Calculations on indium(III) phosphate (space group C222_1) with SevenNet-0+D3(BJ) (machine-learned potential) yield an energy of formation of -2.01 eV/atom. With PBEsol, we obtain for Al2Cu2ScCa (space group P-3m1) a bulk modulus of 67 GPa.